Calculated properties

o-HfO2 (Pca2_1), pair made of La replacing Hf and Mg replacing Hf (La_Hf–Mg_Hf), charge 0, spin 1/2, about C1 symmetry, nucleus: O with 2 Hf at 2.11 to 2.17 Å and 1 Mg at 2.46 Å, with the most spin
functional: HSE06
remark: the electron may be partly the host's own
net p spin on the atom (in its PAW sphere): 0.647 electrons

alpha-Al2O3 (R-3c), Ga on Al's site next to La on Al's site, charge -1, spin 1/2, about C1 symmetry, nucleus: O with 3 Al at 1.84 to 1.97 Å, 2.28 Å from the atom with the most spin
functional: HSE06
remark: this charge is never the stable one
net p spin on the atom (in its PAW sphere): 0.022 electrons

GaN, Mo replacing Ga (Mo_Ga), charge +1, spin 1, about C3v symmetry, nucleus: N with 1 Mo at 1.97 Å and 3 Ga at 1.98 to 1.99 Å, 1.97 Å from the atom with the most spin, mean of 3 alike
functional: HSE06
net p spin on the atom (in its PAW sphere): 0.005 electrons